Simulation summary

Within r2SCAN, Y5Sr (Cm, No. 8) is found to have a plasma energy of 1.60 eV, an rms Fermi velocity ⟨v_F²⟩^(1/2) of 1.81 ×10⁵ m/s, a ρλ of 38.7 ×10⁻¹⁶ Ω m², a lowest plasma frequency ωp of 0.81 eV, a max. plasma freq. of 2.22 eV and a ρλ product along the best axis of 21.5 ×10⁻¹⁶ Ω m².
In4Cu3Ca8N5 (Immm, No. 71) was studied in r2SCAN, where its plasma energy equals 2.66 eV, its rms Fermi velocity ⟨v_F²⟩^(1/2) equals 6.70 ×10⁵ m/s, its ρλ equals 57.0 ×10⁻¹⁶ Ω m², its lowest plasma frequency ωp equals 0.77 eV, its max. plasma freq. equals 4.46 eV and its ρλ product along the best axis equals 23.4 ×10⁻¹⁶ Ω m².
Within r2SCAN, GaPtScSi (Amm2, No. 38) is found to have a plasma energy of 3.59 eV, an rms Fermi velocity ⟨v_F²⟩^(1/2) of 5.45 ×10⁵ m/s, a ρλ of 23.4 ×10⁻¹⁶ Ω m², a lowest plasma frequency ωp of 3.31 eV, a max. plasma freq. of 3.83 eV and a ρλ product along the best axis of 20.7 ×10⁻¹⁶ Ω m².
Within r2SCAN, Au6PtPd2 (C2/m, No. 12) is found to have a plasma energy of 6.03 eV, an rms Fermi velocity ⟨v_F²⟩^(1/2) of 8.88 ×10⁵ m/s, a ρλ of 12.5 ×10⁻¹⁶ Ω m², a lowest plasma frequency ωp of 5.50 eV, a max. plasma freq. of 6.45 eV and a ρλ product along the best axis of 11.6 ×10⁻¹⁶ Ω m².
Within r2SCAN, GaIr3W2 (P4/mmm, No. 123) is found to have a plasma energy of 6.01 eV, an rms Fermi velocity ⟨v_F²⟩^(1/2) of 8.14 ×10⁵ m/s, a ρλ of 11.8 ×10⁻¹⁶ Ω m², a lowest plasma frequency ωp of 4.95 eV, a max. plasma freq. of 6.47 eV and a ρλ product along the best axis of 10.2 ×10⁻¹⁶ Ω m².
Within r2SCAN, Mg2VNi9 (P4/mmm) is found to have a plasma energy of 2.92 eV, an rms Fermi velocity ⟨v_F²⟩^(1/2) of 2.71 ×10⁵ m/s, a ρλ of 18.7 ×10⁻¹⁶ Ω m², a lowest plasma frequency ωp of 2.30 eV, a max. plasma freq. of 3.19 eV and a ρλ product along the best axis of 15.8 ×10⁻¹⁶ Ω m².
Pu2CeNaS4 (P2/m, No. 10) was studied in r2SCAN, where its plasma energy equals 0.92 eV, its rms Fermi velocity ⟨v_F²⟩^(1/2) equals 1.43 ×10⁵ m/s, its ρλ equals 90.7 ×10⁻¹⁶ Ω m², its lowest plasma frequency ωp equals 0.49 eV, its max. plasma freq. equals 1.20 eV and its ρλ product along the best axis equals 49.6 ×10⁻¹⁶ Ω m².
K4Sb3 (Cmcm, No. 63) was studied in r2SCAN+rVV10, where its plasma energy equals 1.34 eV, its rms Fermi velocity ⟨v_F²⟩^(1/2) equals 3.35 ×10⁵ m/s, its ρλ equals 93.8 ×10⁻¹⁶ Ω m², its lowest plasma frequency ωp equals 0.35 eV, its max. plasma freq. equals 2.20 eV and its ρλ product along the best axis equals 35.0 ×10⁻¹⁶ Ω m².